Within rev-vdW-DF2, In3Se2S in P3m1 is found to have a formation energy per atom of -0.52 eV/atom. La2LiO3H in Immm (strained +4.5% in shear between [100] and [010]) was studied in PBEsol, where its electron effective mass m* equals 0.62 m_0.